compound & symmetry & system & functional & remark & surface energy [J m⁻²] \\
\hline
PdNa$_6$F$_8$ & Fm$\bar{3}$m & (211) facet & r²SCAN & - & 0.64 \\
Pt$_2$ScSi & Cmcm & (131) facet & r²SCAN & - & 1.69 \\
Pd$_5$Sr$_4$As$_3$ & P$\bar{6}$m2 & (0001) facet & r²SCAN & - & 1.09 \\
trimanganese silicide & Pm$\bar{3}$n & (111) facet & r²SCAN & - & 1.51 \\
BeHg$_3$Te$_4$ & P$\bar{4}$3m & (310) facet & r²SCAN & perhaps lowered by a distortion & 0.21 \\
Ti2CAs & P63/mmc & (10-10) surface & r²SCAN & - & 1.41 \\
TaGaBa$_4$O$_8$ & Cmmm & (010) facet & r²SCAN & - & 0.49 \\
Mn3Co4Sn & I4/mmm & (100) surface & r²SCAN & - & 1.97 \\
Sb(N3)Cl4 & P21/c & (012) surface & r2SCAN+rVV10 & - & 0.11 \\
Hg$_4$SeS$_3$ & Pmn2$_1$ & (120) facet & r2SCAN+rVV10 & perhaps lowered by a distortion & 0.28 \\
HfSc & P$\bar{6}$m2 & (11$\bar{2}$2) facet & r²SCAN & - & 1.80 \\
Sn$_2$CdMgP$_4$ & I$\bar{4}$ & (001) facet & r2SCAN+rVV10 & may be polar & 1.00 \\
CsH2PO3 & P21/c & (11-1) surface & r²SCAN & - & 0.16 \\
Sn$_2$CuLi$_2$ & I4$_1$/amd & (116) facet & r2SCAN+rVV10 & - & 0.93 \\
ErNiAl4 & Cmcm & (130) surface, no spin & r²SCAN & - & 1.61 \\
Ir$_5$MgSc$_6$ & Immm & (100) facet & r²SCAN & - & 1.73 \\